Calculated properties

Within r2SCAN-D4/SMD//B3LYP-D4, the reaction of WO2(OH)–OWO2OH (model compound for WO3) with HF and the H3O⁺ ion that cleaves the W–O linkage in water (1 M pre-complexed etchant, +3 explicit H2O, new metal-ligand bond forms first) (remark: this method missed its lab check; includes the metal's uptake of water; the metal may hold too few waters; forms with a further bridge, which can be much lower, were left out) is found to have a Gibbs free energy of the reactant complex relative to the separated reactants at 25 °C of 7.1 kJ mol⁻¹, a ΔG at 25 °C from the separated reactants to the first transition state (W–F bond formation with hydrogen transfer) of 17.6 kJ mol⁻¹, a ΔG for forming the first intermediate, with the bond unbroken and a new non-water ligand on the metal, from the separate reactants at 25 °C of -50.1 kJ mol⁻¹, a G(TS2) − G(separated reactants) for H transfer at 25 °C of -35.4 kJ mol⁻¹, a Gibbs free energy of the second intermediate (bond intact, new non-water ligand on the metal) relative to the separated reactants at 25 °C of -30.5 kJ mol⁻¹ and a TS3 free energy vs. free reactants (W-O bond rupture, 25 °C) of 2.8 kJ mol⁻¹. polar orthorhombic (Pca21) ZrO2 with Ti on 9.38% of the cation sites (stress-free, one quasi-random Zr29Ti3O64 cell, uniform polarization reversal through the tetragonal structure) was studied in r2SCAN+rVV10 (remark: not checked against measurements), where its polarization reversal barrier equals 33.8 meV per formula unit, its ΔE between final and initial polarization states, E_final − E_initial, with dopants kept on their original sites equals 4.6 meV per formula unit and its spontaneous polarisation along c, taken as half the switched charge equals 49.9 μC/cm². Within rev-vdW-DF2, a single Pt adatom on hydroxylated α-Al2O3(0001), with 15.3 bridging OH per nm² (prior to any reaction with the substrate) (remark: the same calculation in r2SCAN+rVV10 missed its lab check; the program warned about an electronic state) is found to have a single-atom adsorption strength relative to the gas-phase atom (higher = more strongly bound) of 2.03 eV. (La, Ga) co-substituted perovskite SrTiO3 (1 La on Sr sites and 1 Ga on Ti sites per 8 formula units) (one special quasirandom structure, stress-free, space group P1, pseudo-cubic axes ordered a ≤ b ≤ c) was studied in r2SCAN+rVV10 (remark: not checked against measurements; its symmetry isn't settled), where its lattice constant a equals 3.886 Å, its b equals 3.896 Å, its lattice parameter c equals 3.900 Å, its V/f.u. equals 59.04 Å3, its average bond angle at the anions bridging octahedra equals 170.6 degrees and its maximum deviation of the cell angles from 90° equals 0.2 degrees.